* Al(CH3O)I* → AlI* + CH3O* on Al-terminated Al3Ta(110): rev-vdW-DF2 (remark: the saddle has no imaginary mode on a rigid slab) Al-O distance in the transition state (breaking bond) 3.31 Å, net Bader charge on the adsorbate in the transition state -1.41 e, zero-point correction to the forward barrier -0.02 eV
* the reaction Al(C2H5)(acac)* → Al(C2H5)* + acac* on Al-terminated θ-CuAl2(001), acac: acetylacetonate: rev-vdW-DF2 (remark: DFT didn't follow the whole path) Al-O distance in the transition state (breaking bond) 1.88 Å, magnitude of the transition state's imaginary frequency (rigid slab) 57 cm-1, net Bader charge on the adsorbate in the transition state -2.20 e, zero-point correction to the forward barrier -0.02 eV
* reaction Al(acac)(CH3)* → Al(CH3)* + acac* on Rh(111), acac: acetylacetonate: rev-vdW-DF2 Al-O distance in the transition state (breaking bond) 2.81 Å, magnitude of the transition state's imaginary frequency (rigid slab) 85 cm-1, net Bader charge on the adsorbate in the transition state 0.43 e, zero-point correction to the forward barrier -0.05 eV
* reaction Al(hfac)(CH3)* → Al(CH3)* + hfac* on Ru(0001), hfac: hexafluoroacetylacetonate: rev-vdW-DF2 Al-O distance in the transition state (breaking bond) 2.82 Å, magnitude of the transition state's imaginary frequency (rigid slab) 34 cm-1, net Bader charge on the adsorbate in the transition state -0.36 e, zero-point correction to the forward barrier -0.05 eV
* reaction AlH(dmap)* → AlH* + dmap* on Cu(111), dmap: 1-dimethylamino-2-propoxide: rev-vdW-DF2 (remark: the saddle has no imaginary mode on a rigid slab; DFT didn't follow the whole path) Al-O distance in the transition state (breaking bond) 3.63 Å, net Bader charge on the adsorbate in the transition state 0.32 e, zero-point correction to the forward barrier -0.08 eV